First-principles data

compound & space group & functional & bulk modulus B [GPa] \\
\hline
Sr2CdO2Br2 & C2/m & WC & 46 \\
Ca2 Hf1 Nb1 Sb4 & No. 10 & GGA-PBEsol & 64 \\
HfTiZn & P4/nmm & GGA-PBEsol & 120 \\
Rb2Pt & Fm-3m & DFT-LDA & 22 \\
Ag1 Pd1 Sc2 & No. 123 & HSE & 97 \\
Cu1 W2 & No. 164 & GGA-PBEsol & 263 \\
Ca2 Cd1 O6 Se1 & No. 148 & GGA-PBEsol & 126 \\
Al3 As3 In2 Sb2 & No. 44 & PET-OMat-S (machine-learned potential) & 52 \\
Br2 Cl2 Cs2 In1 K1 & No. 10 & GGA-PBEsol & 16 \\
Au1 I1 Rb2 & No. 160 & GGA-PBEsol & 11 \\
Ge3 Hf2 N8 Si1 & No. 12 & GGA-PBEsol & 217 \\
Ba4 Mg1 S5 & No. 166 & GGA-PBEsol & 50 \\